* a-HfO2/a-Al2O3 stack, Hf atom (bonded to 5 O at 2.03 to 2.31 Å; 2.1 Å from the defect's centre; 2.8 Å into the amorphous HfO2 from the interface) at an O vacancy (charge -1; spin moment 1 μB; 1.7 Å into the amorphous HfO2 from the interface) in a stack: r2SCAN ΔSCF on HSE06 geometries (remark: atoms' shifts narrowly missed their lab check; one small model of the interface; the mean of any spin-split line; includes a wider rearrangement of the stack; the frozen core made Hf's shifts 21% too large in test molecules) Hf 4f binding energy shift relative to the average inside the defect-free amorphous HfO2 -1.18 eV
* gallium phosphide (F-43m, #216), arsenic replacing phosphorus at the intrinsic stacking fault on the (111) plane, charge 0: r2SCAN (VASP) (remark: not checked against measurements) E_seg at the site nearest the fault plane, negative for binding -0.011 eV
* AlCp adsorbed on Al-terminated γ-TiAl(110): rev-vdW-DF2 minimum bond length from adsorbed-species aluminum to surface titanium 2.59 Å, shortest aluminum-aluminum bond from adsorbate to surface 2.89 Å, longest Al-C bond length in the adsorbate 2.30 Å, largest C-C bond length inside the adsorbate 1.43 Å
* H/Si(001)-(2×1) with ε∥ = +3.0%, reaction Si2H6(g) + H* → SiH3* + SiH4(g) (exchange with a surface group; the molecule's Si atom gives one of its own H atoms to the leaving group, and takes the surface's) at a surface Si atom, 2.51 nm² cell: RPBE//r2SCAN+rVV10 (remark: not checked against measurements) adsorption energy prior to reaction, negative for binding 0.35 eV, energy change on going from the separated reactants to the separated products -0.11 eV, product-complex energy relative to the separated reactants (products adsorbed, not yet desorbed) 0.04 eV, energy required to desorb the gaseous product -0.15 eV
* electron-induced heterolytic dissociation CH2FCF3 → CF3⁻ + CH2F⁺ in the gas phase, parent molecule: 1,1,1,2-tetrafluoroethane: PBE0-D3(BJ)//ωB97X-D3(BJ) (remark: not checked against measurements) reaction threshold energy from thermochemistry at 0 K 11.62 eV
* Cl_S substitutional impurity in unsupported Janus monolayer MoSSe with 2H structure: rev-vdW-DF2 preferred charge state when the Fermi level lies at the middle of the band gap 1 e
* amorphous phase of In-Ga-Zn-O with 4:2:3 cation stoichiometry, In atom (bonded to 5 O; 3.18 Å from the defect) at interstitial H (charge -1; as H on metal; nearest metals Zn at 1.7 Å, Zn at 1.8 Å, In at 2.4 Å, In at 3.2 Å and Ga at 3.2 Å): LAK on r2SCAN geometries (remark: such values missed their lab check, which had only other elements; a learned potential made the glass; usually not the lowest form at this charge; includes a lasting rearrangement of the glass) ¹¹⁵In quadrupolar coupling constant C_Q 156 MHz
* La4MgIr (F-43m), r2SCAN structure: HSE06 G/A (ballistic) across (001) 0.189 ×10¹⁵ S/m², G/A (ballistic) across (110) 0.183 ×10¹⁵ S/m², G/A (ballistic) across (111) 0.185 ×10¹⁵ S/m²
* m-hafnium oxide, boron on the hafnium site, charge -1, B relaxed off the site, like an interstitial beside a vacancy, no free-carrier scattering, 1e20 defects/cm³: PBEsol (partly with r2SCAN force constants) + T-matrix and Boltzmann transport (remark: the same calculation in r2SCAN missed its lab check on dopants that give free carriers; the host's anharmonic force constants fit less well than usual) mean phonon-defect scattering rate at 1.5 THz (mass perturbation only) 0.91 ns⁻¹, mean phonon-defect scattering rate at 2 THz (mass perturbation only) 2.7 ns⁻¹, mean phonon-defect scattering rate at 3 THz (mass perturbation only) 14 ns⁻¹, mean phonon-defect scattering rate at 4 THz (mass perturbation only) 39 ns⁻¹, mean phonon-defect scattering rate at 6 THz (mass perturbation only) 52 ns⁻¹, mean phonon-defect scattering rate at 8 THz (mass perturbation only) 16 ns⁻¹
* aqueous equilibrium [CeF3(H2O)3] + F⁻ + H2O ⇌ [CeF4(H2O)4]⁻: PBE0-D3(BJ)/SMD//B3LYP-D4 with 12 explicit outer waters (remark: the same calculation in ωB97M-V/SMD missed its lab check; the method's mean absolute error on like measurements is 2.2 log units) log K for binding at 25 °C -1.3
* gas-phase dissociative ionization e⁻ + Ni(allyl)2 → Ni(allyl)⁺ + allyl + 2 e⁻: ωB97M-V//ωB97X-D3(BJ) (remark: not checked against measurements) reaction threshold energy from thermochemistry at 0 K 9.99 eV
* Si-N cleavage reaction in silicon nitride wet etching by aqueous H2F3⁻ (model cluster Si(OH)3-NH2), 3 further explicit waters, etchant at 1 mol/L, associative path: PBE0-D3(BJ)/SMD//B3LYP-D4 (remark: this method missed its lab check) G_rel of the reactant complex (RC) at 25 °C, with the infinitely separated reactants set to zero -11.6 kJ/mol, G_rel of the Si–F bond-forming, H-transfer transition state TS1 (25 °C, zero at separated reactants) 17.3 kJ/mol, Gibbs energy of the addition intermediate at 25 °C measured from the isolated reactants -37.6 kJ/mol, free energy of the second transition state (Si–N bond breaking) relative to the isolated reactants at 25 °C -21.9 kJ/mol, Gibbs free energy change from the separated reactants to the product complex at 25 °C -77.3 kJ/mol
* gas-phase dissociative electron attachment e⁻ + As(NMe2)2 → As(NMe2)⁻ + NMe2: CCSD(T)//ωB97X-D3(BJ) (remark: not checked against measurements) reaction threshold energy from thermochemistry at 0 K 1.52 eV
* amorphous phase of In-Ga-Zn-O with 1:3:6 cation stoichiometry, O atom (bonded to 1 In, 1 Ga and 1 Zn; to 2 In, 1 Ga and 1 Zn without the defect; 3.47 Å from the defect) at interstitial H (charge -1; as a hydroxyl; nearest metals Zn at 2.4 Å, Zn at 2.7 Å, In at 2.7 Å, In at 2.7 Å and In at 2.8 Å): HSE06 on r2SCAN geometries (remark: such values missed their lab check; a learned potential made the glass; metals trap two of the electrons, and in HSE06 such forms are almost never as stable as charge +1; includes a lasting rearrangement of the glass) C_Q(¹⁷O) 4.58 MHz
* SiHI2 on the Si-terminated (111) surface of CoSi2: rev-vdW-DF2 (remark: some starts fell apart, so it may be short-lived) minimum bond length from adsorbed-species silicon to surface cobalt 2.29 Å, shortest silicon-silicon bond from adsorbate to surface 2.82 Å, d(I–Si) in the adsorbate 2.54 Å, d(Si–H) in the adsorbate 1.50 Å
* ionizing collision of an electron with a free HfF2Cl molecule producing HfFCl + F⁺ + 2e: B2GP-PLYP-D3(BJ)//ωB97X-D3(BJ) (remark: not checked against measurements) reaction threshold energy from thermochemistry at 0 K 24.16 eV
* P solute atom at the Σ9 (114) symmetric tilt grain boundary about the [1-10] axis in body-centred cubic Mo, substituting on the most open Mo site, one solute atom per 0.84 nm²: r²SCAN (remark: this method missed its lab check) ΔE_seg (bulk Mo substitutional reference, negative = exothermic segregation) -0.13 eV
* dried amorphous SiO2, with strained, exposed Si and 1.4 free OH per nm², reaction O-H* + SiMe3(NMe2) → O-SiMe3* + HNMe2 (first ligand exchange), 1.45 nm² cell: r2SCAN+rVV10 (remark: not checked against measurements; one patch of a glass that a learned potential made) energy change on going from the separated reactants to the separated products -1.04 eV, product-complex energy relative to the separated reactants (products adsorbed, not yet desorbed) -1.52 eV, energy required to desorb the gaseous product 0.49 eV
* HF/graphene (one molecule, free-standing sheet, one C6 ring missing, 6 rim C replaced by O): r2SCAN+rVV10 (remark: r2SCAN+rVV10 missed its lab check on the few such cases measured; only a gas that has settled in a well meets a barrier) relative energy of the membrane-crossing TS (free gas + sheet = 0) -0.167 eV
* V_O in a-In2O3, 180-atom sample no. 5, Fermi level at the conduction band minimum, against ½O2: HSE06 (relaxed in HSE06) (remark: a learned potential made the glass; not checked against measurements) formation energy E^f[X^q] of the lowest-energy site, q = +2 0.88 eV, formation energy E^f[X^q] of the lowest-energy site, q = 0 2.29 eV
* LiAg2Al (Fm-3m, #225), r2SCAN structure: HSE06 average Fermi velocity 14.3 ×10⁵ m/s
* AlN in the amorphous state, one H2 molecule, at one cell's bottleneck, in a ring of 3 Al and 3 N atoms, centred 1.63 Å from the nearest atom of the undisturbed glass, closest contact H to N 1.67 Å, at the transition state: r2SCAN+rVV10 (remark: a learned potential made the glass; for the intact gas, which may also react with the glass) rigid-host harmonic ω_max of the guest 3990 1/cm, 2nd highest harmonic eigenfrequency of the guest with the glass immobilised 1650 1/cm, 3rd highest harmonic normal-mode frequency of the gas species with the glass network fixed 1520 1/cm, 4th highest harmonic frequency from the guest-only partial Hessian 1080 1/cm, 5th highest harmonic frequency from the guest-only partial Hessian 620 1/cm
* ruthenium(40-41) (P6_3/mmc, #194), unreconstructed, terrace ending in a close pair of planes, vicinal to (10-10), second lowest-energy edge termination in PBEsol, whose least coordinated atom is Ru with 6 neighbours: LDA on rescaled PBEsol geometries (remark: not checked against measurements) vacuum work function 4.9 eV; vs measured: Ru (hcp, P63/mmc): work function 4.71 eV (298 K)
* an O vacancy in amorphous In-Ga-Zn oxide (In:Ga:Zn = 5:1:3), 168-atom sample no. 1: DD-PBE0 + transition-state theory with r2SCAN prefactors (remark: a learned potential made the glass; not checked against measurements; a lower path may be missing) log10 of the defect diffusion coefficient in cm²/s for charge state +2 at 100 °C -19.3, log10 of the defect diffusion coefficient in cm²/s for charge state +2 at 200 °C -15.8, log10 of the defect diffusion coefficient in cm²/s for charge state +2 at 300 °C -13.6, log10 of the defect diffusion coefficient in cm²/s for charge state +2 at 400 °C -12.0
* Cu (Fm-3m), Zr on Cu's site at the extrinsic stacking fault on (111): r²SCAN (remark: not checked against measurements) E_seg at the site nearest the fault plane, negative for binding -0.060 eV
* gaseous YCl2(OiPr)⁻, doublet, anion of: dichloro(isopropoxo)yttrium: ωB97X-D3(BJ) Hirshfeld charge q(Y) 0.20 e, Hirshfeld (stockholder) charge of each Cl atom -0.41 e, OiPr Hirshfeld charge -0.38 e, unpaired spin population on yttrium from Hirshfeld analysis 0.94, Hirshfeld spin population per Cl atom 0.02, Hirshfeld ρ_spin(OiPr) 0.03
* beta-silicon nitride, titanium on the silicon site complexed with silicon on the nitrogen site, charge +3, Cs symmetry: RPBE at r2SCAN's lattice average distance between the defect Si atom and 3 neighboring N atoms 1.716 Å
* Si dangling bond with two Ge back bonds and one O back bond near the interface between a HfO2/SiO2 stack and Si0.75Ge0.25(001) strained to the Si lattice constant, 0.4 Å into the Si0.75Ge0.25 from interface 4, the lower (001) face of Si0.75Ge0.25 against SiO2, total charge 0, reaction: Si-H → H in one of that atom's back bonds: r2SCAN + harmonic transition-state theory (remark: one path at one site in one model; only H's modes are counted; no tunnelling; the same calculation in HSE06 missed its lab check) deuterium kinetic isotope effect (k_H/k_D) on the forward rate constant at 125 °C 1.8, deuterium kinetic isotope effect (k_H/k_D) on the forward rate constant at 400 °C 1.6, reverse H/D kinetic isotope effect at 125 °C 1.4, reverse H/D kinetic isotope effect at 400 °C 1.4
* TiO2 in the rutile structure with Al on 2 of the Ti sites and 1 O site left vacant in 8 formula units, lowest arrangement found, (110) film strained 50% of the way to the lattice of MoO2, space group Cm, the ideal rutile cell's axes a ≤ b, single domain at 0 K and fixed strain: LDA (remark: the same calculation in r2SCAN+rVV10 missed its lab check; the field probably drives it into or near another form; the cell is polar, so this may be a frozen ferroelectric's response; r2SCAN+rVV10 missed a lab check of how strain shifts anatase's soft mode; undoped rutile TiO2 comes out much too soft) change in out-of-plane polarization from 0 to 1 MV/cm, for the softer sign of the field 19.42 μC cm⁻², dielectric energy storage density under 1 MV/cm perpendicular to the film for the softer field sign 12.23 J/cm³
* α-PbO2-type TiO2 with 2 N for O and 1 O vacancy in 16 formula units, lowest arrangement found, stress-free: HSE06 on r2SCAN+rVV10 geometries (remark: the same calculation in r2SCAN+rVV10 missed its lab check; these methods wrongly put other TiO2 phases below rutile; the α-PbO2-type cell's phonons weren't tested) total energy with respect to the rutile phase 12.1 meV per formula unit
* Al2O3 in the amorphous state, reaction Al-O + H2S → Al-SH + H-O of one molecule with one Al-O bond, lowest found in a search over such bonds: PBE0-D3(BJ) on r2SCAN+rVV10 geometries (remark: barely checked against measurements; a learned potential made the glass; probably about 0.2 eV too low, to judge by coupled cluster on molecules; the search is unsure in glasses with a metal; the molecule may have easier ways to react; the attacked bond doesn't fully break; a higher saddle may lie on the way) E_TS (vs. free gas + empty glass) 0.56 eV
* Ti_i in amorphous Ru37Ta37N26, relaxed from the largest voids, mean over sites: PBEsol on r2SCAN geometries (remark: not checked against measurements; a learned potential made the glass) solution energy relative to bulk Ti -1.09 eV